DFT (r2SCAN) gives Er2Y5Pd2Te2 (erbium yttrium palladium telluride) (Imm2) a net magnetic moment excluding 4f moments of 0.77 μB per formula unit, a magnetization μ₀M without 4f moments of 0.030 T and a percent spin polarization at the Fermi level excluding 4f moments of 12.